Compound, Method, Remark, Common logarithm of the desorption rate coefficient k_des in s⁻¹ at 200 °C, Common logarithm of the desorption rate coefficient k_des in s⁻¹ at 300 °C, Common logarithm of the desorption rate coefficient k_des in s⁻¹ at 400 °C
CH3CH2CHCH2 on Ru(10-15), detailed balance with unit sticking on optB88-vdW//rev-vdW-DF2, the same calculation in rev-vdW-DF2 missed its lab check on binding energies, -2.6, 0.9, 3.4
adsorbed CH3CH2CH3 on Si-terminated TaSi2(10-12), detailed balance with unit sticking on r2SCAN+rVV10//rev-vdW-DF2, the same calculation in rev-vdW-DF2 missed its lab check on binding energies, 11.8, 12.2, 12.5
TiCl3 adsorbed on Si-terminated TiSi(210) (axes b < c < a), detailed balance with unit sticking on optB88-vdW//rev-vdW-DF2, the same calculation in rev-vdW-DF2 missed its lab check on binding energies, -14.8, -9.1, -5.1
adsorbed HCHO on Si-terminated Mo5Si3(110), detailed balance with unit sticking on optB88-vdW//rev-vdW-DF2, the same calculation in rev-vdW-DF2 missed its lab check on binding energies, -1.6, 1.7, 4.1
N2 adsorbed on Al-terminated θ-CuAl2(001), detailed balance with unit sticking on optB88-vdW//rev-vdW-DF2, the same calculation in rev-vdW-DF2 missed its lab check on binding energies; the surface itself rearranges, 10.4, 11.5, 12.2
RuCl3 adsorbed on Ru/Si-terminated CsCl-type RuSi(110), detailed balance with unit sticking on optB88-vdW//rev-vdW-DF2, the same calculation in rev-vdW-DF2 missed its lab check on binding energies, -25.4, -17.7, -12.2
Ni(CO)4 adsorbed on Ni-terminated δ-Ni2Si(100) (axes b < a < c), detailed balance with unit sticking on optB88-vdW//rev-vdW-DF2, "the same calculation in rev-vdW-DF2 missed its lab check on binding energies; some starts fell apart, so it may be short-lived", -4.6, -0.9, 1.7
MoOCl3 on Mo(321), detailed balance with unit sticking on rev-vdW-DF2, "this method missed its lab check on binding energies; some starts fell apart, so it may be short-lived", -48.6, -36.8, -28.6
CH3CHCHC(CH3)O* on Al/Ir-terminated IrAl(110), detailed balance with unit sticking on optB88-vdW//rev-vdW-DF2, the same calculation in rev-vdW-DF2 missed its lab check on binding energies, 0.3, 3.6, 5.9
CH3F on Pt(111), detailed balance with unit sticking on r2SCAN+rVV10//rev-vdW-DF2, the same calculation in rev-vdW-DF2 missed its lab check on binding energies, 11.1, 11.5, 11.8
SiBr2Cl2(ads) on the mixed Si–Ti termination of C54-TiSi2(131) (unit cell edges a < b < c), detailed balance with unit sticking on r2SCAN+rVV10//rev-vdW-DF2, "the same calculation in rev-vdW-DF2 missed its lab check on binding energies; some starts fell apart, so it may be short-lived", 8.2, 9.6, 10.6
SiF4 adsorbed on Si-terminated PtSi(011) (axes b < a < c), detailed balance with unit sticking on rev-vdW-DF2, this method missed its lab check on binding energies, 13.1, 13.3, 13.4
CpH adsorbed on Al-terminated RuAl(100), detailed balance with unit sticking on r2SCAN+rVV10//rev-vdW-DF2, the same calculation in rev-vdW-DF2 missed its lab check on binding energies, 3.2, 5.7, 7.5
adsorbed Al(CH3)ClI on Al-terminated Al3Ta(110), detailed balance with unit sticking on RPBE//rev-vdW-DF2, the same calculation in rev-vdW-DF2 missed its lab check on binding energies, 5.9, 7.9, 9.3
SiCl2* on Co/Si-terminated CoSi2(110), detailed balance with unit sticking on optB88-vdW//rev-vdW-DF2, the same calculation in rev-vdW-DF2 missed its lab check on binding energies, -5.2, -1.4, 1.2
adsorbed CH4 on Si-terminated Mo3Si(110), detailed balance with unit sticking on optB88-vdW//rev-vdW-DF2, the same calculation in rev-vdW-DF2 missed its lab check on binding energies, 10.8, 10.9, 11.0
HN(CH3)2 adsorbed on the Mo/N-terminated (001) surface of β-Mo2N, detailed balance with unit sticking on RPBE//rev-vdW-DF2, the same calculation in rev-vdW-DF2 missed its lab check on binding energies, 12.3, 13.1, 13.6
cyclo[CH2CH2CH2CH2CH2CH2CHCH] adsorbed on Rh(111), detailed balance with unit sticking on r2SCAN+rVV10//rev-vdW-DF2, the same calculation in rev-vdW-DF2 missed its lab check on binding energies; the slab's lower magnetic state isn't used, -3.6, 0.1, 2.6
CO adsorbed on Al-terminated Al3Ti(110), detailed balance with unit sticking on rev-vdW-DF2, this method missed its lab check on binding energies, 2.8, 5.0, 6.5
CH3CN* on Co/Si-terminated CoSi(100), detailed balance with unit sticking on rev-vdW-DF2, this method missed its lab check on binding energies, 3.2, 5.5, 7.0
Si-terminated MoSi2(10-11) slab (hexagonal bulk structure) with HBr adsorbed, detailed balance with unit sticking on r2SCAN+rVV10//rev-vdW-DF2, the same calculation in rev-vdW-DF2 missed its lab check on binding energies, 11.5, 11.9, 12.2
CH3CHCH2 adsorbed on W(110), detailed balance with unit sticking on r2SCAN+rVV10//rev-vdW-DF2, the same calculation in rev-vdW-DF2 missed its lab check on binding energies, -5.6, -1.6, 1.3
adsorbed CH3F on Si-terminated tetragonal WSi2(112), detailed balance with unit sticking on rev-vdW-DF2, this method missed its lab check on binding energies, 12.1, 12.3, 12.4
SiI4 adsorbed on Si-terminated ZrSi2(021) (axes c < a < b), detailed balance with unit sticking on optB88-vdW//rev-vdW-DF2, "the same calculation in rev-vdW-DF2 missed its lab check on binding energies; some starts fell apart, so it may be short-lived", 0.2, 3.0, 5.0